Calculations on GaBN2 (P3m1) (+2% biaxial strain in the (0001) plane, other dimensions held) with GGA-PBEsol yield a harmonic average of the effective mass of holes over crystal directions of 0.682 m_e, a strain energy Es of 11.16 meV/atom and an average in-plane stress (σxx + σyy)/2 (tensile > 0) of 10.27 GPa. Calculations on Hg2Be3Se3Te2 (Cm) (+1% uniaxial strain along [010]) with GGA-PBEsol yield a harmonic average of the effective mass of holes over crystal directions of 0.373 m_e, a strain energy Es of 0.478 meV/atom and an applied uniaxial stress (σ > 0 for tension) of 0.672 GPa. Calculations on yavapaiite-type BaO₈P₂Zr with r²SCAN (remark: doubtful) yield a harmonic average of the effective mass of holes over crystal directions of 2.887 m_e. Calculations on C₈H₂Cl₄O₄ (C2/m, #12) (at 1.5 GPa) with LDA yield a harmonic average of the effective mass of holes over crystal directions of 3.422 m_e. Calculations on CsF₆Os (R3̄m, #166) (+1% uniaxial strain along [1-100]) with r²SCAN (remark: doubtful: two programs disagree under PBEsol) yield a harmonic average of the effective mass of holes over crystal directions of 8.352 m_e. With r²SCAN, we obtain for C₄Si (R3m, #160) (-2.4% uniaxial strain along [0001]) a harmonic average of the effective mass of holes over crystal directions of 0.516 m_e, a strain energy Es of 12.28 meV/atom and an applied uniaxial stress (σ > 0 for tension) of -21.75 GPa. With optPBE-vdW, we obtain for Br₂Cl₂MgRb₂ (I4/mmm, #139) a harmonic average of the effective mass of holes over crystal directions of 1.939 m_e, a modulus of rigidity (Hill average) of 9.68 GPa, an isotropic Young's modulus in the Voigt–Reuss–Hill (VRH) scheme of 25.36 GPa, an elastic stiffness c11 of 41.54 GPa and an elastic stiffness c12 of 14.97 GPa. With GGA-PBEsol, we obtain for Ba₂Cd₂Cu₂Te₅ (P1, #1) (at 0.5 GPa) a harmonic average of the effective mass of holes over crystal directions of 0.345 m_e. Calculations on KBaP (F-43m) with SOGGA (remark: doubtful) yield a harmonic average of the effective mass of holes over crystal directions of 1.186 m_e. Calculations on LuOSi (R3̄m, #166) with optB88-vdW yield a harmonic average of the effective mass of holes over crystal directions of 0.601 m_e. Calculations on GeSe2 (P41212) with mBJ yield a harmonic average of the effective mass of holes over crystal directions of 0.858 m_e. With optB88-vdW, we obtain for PtS₄Zr (P2/m, #10) (remark: doubtful) a harmonic average of the effective mass of holes over crystal directions of 0.648 m_e. Calculations on Mg₂O₈Sb₂Sr (R3̄, #148) (+2.25% biaxial strain in the (0001) plane) with GGA-PBEsol yield a harmonic average of the effective mass of holes over crystal directions of 2.837 m_e, a strain energy Es of 6.688 meV/atom and an average in-plane stress (σxx + σyy)/2 (tensile > 0) of 3.651 GPa. With GGA-PBEsol, we obtain for AgCuO₄Sc₂ (C2/m, #12) (at 3 GPa) a harmonic average of the effective mass of holes over crystal directions of 1.240 m_e. With SOGGA, we obtain for CdCs₄MgPb₂ (C2/m, #12) (remark: doubtful: the gap is so narrow that the bands may be inverted) a harmonic average of the effective mass of holes over crystal directions of 0.476 m_e. Calculations on Cu₂S₂Se₂TiZn (Fmm2, #42) with LDA yield a harmonic average of the effective mass of holes over crystal directions of 0.785 m_e. Calculations on GeO₆PbTe (P6̄c2, #188) with LDA yield a harmonic average of the effective mass of holes over crystal directions of 0.715 m_e. With rVV10, we obtain for CH₇Al₃O (P1̄, #2) a harmonic average of the effective mass of holes over crystal directions of 1.188 m_e. With GGA-PBEsol, we obtain for Lu₃O₆Y (R3̄, #148) a harmonic average of the effective mass of holes over crystal directions of 1.583 m_e. With r²SCAN, we obtain for Ga2AlP3 (Cm) (at 3 GPa) a harmonic average of the effective mass of holes over crystal directions of 0.341 m_e. With TPSS, we obtain for Cs3KAg2As2 (Pm) a harmonic average of the effective mass of holes over crystal directions of 1.925 m_e. Calculations on calcite-type BFeO₃ (R3̄c, #167) (-2% uniaxial strain along [0001]) with r²SCAN yield a harmonic average of the effective mass of holes over crystal directions of 1.055 m_e, a maximum spin magnetic moment on a single atom of 4.105 Bohr magnetons, a strain energy Es of 2.459 meV/atom and an applied uniaxial stress (σ > 0 for tension) of -4.208 GPa. Experiment gives unstrained BFeO3 (R-3c) an ordered moment of 4.7 μB (for Fe, 77 K). With GGA-PBEsol, we obtain for Sc3Ga2Al3P8 (Cmm2) (remark: doubtful) a harmonic average of the effective mass of holes over crystal directions of 1.192 m_e. Calculations on BiLuO₆Sr₂ (C2/m, #12) (-0.8% biaxial strain in the (010) plane) with r²SCAN (remark: doubtful) yield a harmonic average of the effective mass of holes over crystal directions of 1.427 m_e.